1. the aqueous oxidation of the Si-H bond of Si(SiH3)F2-H (a cluster model of silicon) by H2O2 with F⁻, 3 further explicit waters, etchant at 1 mol/L, its parts already together, multistep oxidation: ωB97M-V/SMD//B3LYP-D4 (remark: this method missed its lab check) reactant-complex free energy at 25 °C, referenced to the free reactants 14.7 kJ mol⁻¹, free energy of TS1 (Si–O formation with H transfer) relative to the isolated reactants at 25 °C 24.1 kJ mol⁻¹, Gibbs free energy of the intermediate (adduct) relative to the separated reactants at 25 °C 3.1 kJ mol⁻¹, Gibbs energy of the second transition state relative to the separated reactants (Si-F forms, H-O forms, Si-H breaks, O-O breaks and H transfer, 25 °C) 63.4 kJ/mol, Gibbs energy ΔG of the post-reactive complex relative to the reactants at infinite separation (25 °C) -475.4 kJ mol⁻¹
2. rutile SnO$_2$ [P4$_2$/mnm, No. 136], niobium at the tin position adjacent to gallium at the tin position, charge state +1, total spin 1/2, point group approx. Cs: HSE total spin population on the Ga atoms -0.01 electrons, total spin population on the Nb atoms 0.00 electrons, total spin population on the O atoms 1.02 electrons, total spin population on the Sn atoms -0.01 electrons
3. V_O defect in the vicinity of the interface between Al$_2$O$_3$ and the As-terminated (001) surface of In$_{0.5}$Ga$_{0.5}$As, 1.3 Å into the amorphous Al2O3 from interface 2, the lower As-terminated (001) face of In0.5Ga0.5As against Al2O3, at a site bonded to 3 Al, Fermi level at the VBM of In0.5Ga0.5As, against O2 molecules: HISS (remark: one site in one model; includes a wider rearrangement of the stack; not converged with the cell's size; a lower structure may be missing; not checked against measurements) ΔE$_f$, charge state +2 4.84 eV
4. Si diffusion along the Σ7 (21-30)[0001] symmetric tilt grain boundary in hcp Ru: RPBE (remark: the same calculation in r2SCAN missed its lab check; may depend on the cell's width) Si interstitial/interstitialcy migration energy, [4$\bar{5}$10] direction 3.25 eV
5. Ni(tmeda)Cl$_2$(ads) + Zn(ads) → Ni(tmeda)Cl(ads) + ZnCl(ads) on Ni(111), tmeda: tetramethylethylenediamine: harmonic transition-state theory on rev-vdW-DF2 (remark: this method missed its lab check on barriers; only an estimate, as no saddle converged) common logarithm of the rate constant of the forward reaction in s⁻¹ per site, at 200 °C and unit coverages 10.1, common logarithm of the rate constant of the forward reaction in s⁻¹ per site, at 300 °C and unit coverages 10.4, common logarithm of the rate constant of the forward reaction in s⁻¹ per site, at 400 °C and unit coverages 10.7, log10 k$_b$ (s⁻¹ per site, unit coverages) at 300 °C 2.2
6. Ti-site Zn in amorphous Ti$_{47}$N$_{33}$O$_{20}$, averaged over sites: r²SCAN (remark: not checked against measurements; a learned potential made the glass; only 1 site gave a value; sites were chosen for an easy hop of the host's atom) solute–vacancy binding energy for an adjacent Ti vacancy (positive = attraction) -0.11 eV
7. alpha-quartz SiO$_2$ [P3$_2$21, No. 154], potassium interstitial defect adjacent to carbon at the oxygen position, ground-state configuration in each charge state: HSE (remark: the supercell may bias an open shell's anisotropy; depends on the cell's size; not checked against measurements) lowest principal value of the defect elastic dipole, q = +1, Fermi energy at the valence-band maximum (expansion positive) 3.4 eV, intermediate principal double-force moment of the defect (elastic dipole, positive = expansive), charge +1, Fermi level at the top of the valence band 7.3 eV, largest eigenvalue of the defect force-dipole tensor at charge +1, with the Fermi level at the valence band edge (positive when the defect expands the lattice) 13.6 eV
8. reaction Ir(cod)(Cp)* + O* → Ir(cyclo[CCHCHCHCH])(cod)* + OH* on Ir(100), cod: 1,5-cyclooctadiene: optB88-vdW//rev-vdW-DF2 (remark: the same calculation in rev-vdW-DF2 missed its lab check; a lower minimum lies just before the saddle) barrier height from the separately adsorbed reactants 0.48 eV
9. bare Ge(100), with buckled dimers (p(2×2)), Co atom (bonded to 5 C and Co, and to Ge of the surface) of intact adsorbed dicobalt hexacarbonyl tert-butylacetylene, coverage 0.78 per nm²: HSE06 ΔSCF on r²SCAN+rVV10 geometries (remark: its lab check passed, but had no case like this; partly dissociated, with a bond stretched by over 18%; its calibration, in a metal, may not carry over; less sure for a transition metal in a compound) BE(Co 2p3/2) relative to E$_{vac}$ of the surface prior to adsorption (single-line experimental calibration) 784.97 eV
10. V_O–N complex near the m-HfO$_2$(001)/a-SiO$_2$ interface, distance to interface 1 = 0.7 Å, in m-HfO$_2$: HSE (remark: one site in one model; this method missed its lab check) Fermi-contact term A$_{iso}$ for N-14, atom of highest spin density, q = 0 26.7 MHz
11. a Ga vacancy near the interface of pseudomorphic Al0.5Ga0.5N on GaN(0001), 1.6 Å into the Al0.5Ga0.5N from interface 1, the Ga face, (0001), of GaN against Al0.5Ga0.5N, at a site bonded to 4 N: HSE (remark: one site in one model; the defect moves or rebonds away from this site; this method missed its lab check; includes rebonding) ΔQ (+3/0) 11.2 amu^½ Å
12. cubic Al$_2$Sc [Fd$\bar{3}$m, No. 227], substrate-free layer, 1.96 nm thick, parallel to the (111) plane, 17-atomic-layer slab, both surfaces Al-terminated, unrelaxed spacing of 1.64 Å to the subsurface Sc layer, T = 300 K, transport along [10$\bar{1}$]: PBEsol on rescaled r²SCAN geometries (remark: not checked against measurements) ballistic-limit G/W 10.7 G₀/nm, area-normalized ballistic conductance 0.425 ×10¹⁵ S/m², Sharvin conductance per unit area relative to the bulk value 0.781, conductivity ratio σ/σ$_{bulk}$ assuming equal, constant relaxation times 0.657
13. an adatom of Y on free-standing monolayer 1T-PtSe2: HSE (remark: the same atoms are lower as another defect; such sites, shapes and spins missed their lab check) overall spin moment when the charge is +2 1 Bohr magnetons, d$_{min}$(Y–Se) in charge state +2 2.59 Å, vertical height of Y above the outermost atomic layer of the monolayer, charge state +2 1.20 Å, Bader net charge on yttrium in charge state +2 1.88 e, overall spin moment when the charge is +1 0.0 Bohr magnetons, d$_{min}$(Y–Se) in charge state +1 2.62 Å
14. antipolar o-ZrO$_2$ (210) film (Pbca, freestanding, 8 cation layers thick), indexed with a = 10.1 Å, b = 5.3 Å, c = 5.1 Å, coverage of 3 H$_2$O per 74 Å² on each surface: LDA on r²SCAN+rVV10 geometries (remark: not checked against measurements) E$_{form}$ from bulk monoclinic P21/c and free molecular H$_2$O at 0 K 151.7 meV per cation, ΔE$_{bulk}$ of the parent phase relative to the m-phase (P21/c) 26.4 meV per cation
15. amorphous In-Ga-Zn oxide (In:Ga:Zn = 5:1:3), O atom (bonded to 3 In and 1 Zn; 3.05 Å from the defect) at an O vacancy holding two H (charge +2; as one H on metal and a hydroxyl; the missing O was bonded to 2 In, 1 Ga and 1 Zn; nearest metals In at 2.2 Å, Zn at 2.2 Å, In at 2.3 Å, Ga at 2.3 Å and In at 3.4 Å): LAK on r²SCAN geometries (remark: such values missed their lab check; a learned potential made the glass) nuclear quadrupole coupling constant C_Q of ¹⁷O -3.16 MHz
16. gas-phase dissociative electron attachment e⁻ + Pt(MeCp)HMe2 → PtHMe2⁻ + MeCp: ωB97M-V//ωB97X-D3(BJ) (remark: not checked against measurements) thermochemical threshold E$_{th}$(0 K) 1.30 eV
17. zinc-blende ZnS [F-43m], Ni on Zn's site: r²SCAN number of unpaired spins in charge state +1 3, number of unpaired spins in charge state 0 2, number of unpaired spins in charge state -1 1, Ni local moment for q = +1 (PAW sphere) 1.54 Bohr magnetons, Ni local moment for q = 0 (PAW sphere) 1.46 Bohr magnetons, Ni local moment for q = -1 (PAW sphere) 0.89 Bohr magnetons
18. cubic Y$_2$O$_3$, aluminum at the yttrium position, Y site, CN = 6 (O), d$_{avg}$ = 2.28 Å, M = 0 μB (q = 0), 1 μB (q = -1): r²SCAN (remark: the carrier changes its orbital on the way; from an extrapolated curve; such barriers missed their lab check, and real ones can be far lower) height of the crossing point above the initial-state minimum in the configuration coordinate diagram, electron capture at q = 0 0.20 eV, Marcus barrier height for electron trapping at the defect with charge 0 0.21 eV
19. *Mo(NH)(PF$_3$)$_4$ → *Mo(PF$_3$)$_4$ + *NH on β-Mo$_2$N(001) (Mo/N-terminated): rev-vdW-DF2 (remark: this method puts whole depositions too far uphill; a bond is so stretched that an adsorbate may be little more than its pieces) reaction energy with each species adsorbed separately -0.32 eV
20. bare monoclinic HfO2(-111), reaction SiH2(NEt2)2 → SiH2(NEt2)* + NEt2* (dissociative adsorption), 1.31 nm² cell: r²SCAN+rVV10 Si-O bond length of the newly formed bond in the product 1.64 Å, N-Hf bond length of the newly formed bond in the product 2.11 Å
21. net deposition reaction 5Mo(CO)6(g) + 3SiH3N(CH3)2(g) = Mo5Si3(s) + 3CH3NCH2(g) + 30CO(g) + 6H2(g): CCSD(T) with measured sublimation enthalpies and rev-vdW-DF2's formation energy of the solid change in enthalpy on reaction, ΔH, at 298 K 13.05 eV
22. Si$_2$H$_6$ on the N(CH$_3$)$_2$-modified TaSi$_2$(10$\bar{1}$2) slab (silicon termination, initial N(CH$_3$)$_2$ surface density 3.9 per nm²), slab cell with a surface area of 1.53 nm²: optB88-vdW//rev-vdW-DF2 (remark: the same calculation in rev-vdW-DF2 missed its lab check on clean surfaces; an adsorbed state may be short-lived) surface binding energy of the adsorbate, E$_b$ (negative if bound) -0.45 eV
23. cubic Al$_2$Ca [Fd$\bar{3}$m, No. 227], aluminum vacancy adjacent to a nitrogen interstitial defect, in a hole beside the vacant site: PBEsol + defect scattering theory (remark: not checked against measurements; another form may be the real one; another form has nearly the same energy) specific residual resistivity (dilute limit) 26.3 μΩ cm per at.%
24. amorphous In-Ga-Zn-O (In:Ga:Zn = 4:1:1), O atom (bonded to 3 In and 1 Zn at 1.88 to 2.24 Å), non-defective cell, melt-quench realization 7: HSE06 on r²SCAN geometries (remark: such values missed their lab check; a learned potential made the glass) nuclear quadrupole coupling constant C_Q of ¹⁷O -1.16 MHz